Calculated properties

Compound; Symmetry; Functional; Principal EFG component Vzz at the Mn site [×10²¹ V/m²]; η of the EFG at Mn; Magnitude of e²qQ/h at the Mn site [MHz]; Highest zero-field quadrupole resonance frequency of the Mn nuclei [MHz]
Mn2Cm2O7; Fd-3m; r²SCAN+U; 2.07; 0.00; 16.5; 4.96